| compound | case | functional | remark | result |
|---|---|---|---|---|
| bare β-Si3N4(0001) | Sn atom (bonded to 4 N, and to N of the surface) of intact adsorbed Sn(NMe2)4, coverage 0.67 per nm² | PBEsol ΔSCF on r2SCAN+rVV10 geometries | not checked against measurements; the surface is metastable, as it has a lower form; less sure, as electrons probably drifted into a level that the hole pulls down | core-level Sn 3d5/2 binding-energy shift (relative to Sn bonded to 4 N in gaseous Sn(NMe2)4) 1.12 eV |
| (2×2)-O_fcc/Ir(111) at θ_O = 0.25 | Sn atom (bonded to 4 Cl, and to Ir of the surface) of intact adsorbed SnCl4, θ = 0.98 nm⁻² | PBEsol ΔSCF on r2SCAN+rVV10 geometries | not checked against measurements; at best metastable, as a reacted form is lower | core-level Sn 3d5/2 binding-energy shift (relative to Sn bonded to 4 Cl in gaseous SnCl4, after adding the adsorbate-free surface's work function) -3.34 eV |
| hydroxylated w-ZnO(0001) with a bridging OH coverage of 5.6 nm⁻² | Sn atom (in C3H10NOSn; bonded to O, C and N, and to 2 O of the surface) of the adsorbed product of the step O-SnMe(NMe2)2* + H2O → O-SnMe(NMe2)(OH)* + HNMe2 (earlier: SnMe(NMe2)3 binds at O-H and loses NMe2 as HNMe2), θ = 0.92 nm⁻² | PBEsol ΔSCF on r2SCAN+rVV10 geometries | not checked against measurements; the slab has an unscreened polarization field; the product may have lower forms | core-level Sn 3d5/2 binding-energy shift (relative to Sn bonded to 3 N and C in gaseous SnMe(NMe2)3) -2.02 eV |